Simulation summary

HSEsol gives the RhLa3Se2(110) surface (I4/mmm, tetragonal) (12.1 Å thick) a computed VBM–CBM gap of 0.00 eV.